{"compound": "K2SnTa6Br18", "space_group": "R-3", "method": "r²SCAN+rVV10", "calculated SOC-corrected minimum direct gap [eV]": 1.38}
{"compound": "orthorhombic CaO₆SnTi₂", "space_group": "Amm2, #38", "method": "DFT-r2SCAN", "calculated SOC-corrected minimum direct gap [eV]": 1.95}